* La2IrGa [P2_1/m]: DFT-r2SCAN mean Bader charge on lanthanum atoms 1.29 e, mean Bader charge on iridium atoms -1.81 e, mean Bader charge on gallium atoms -0.76 e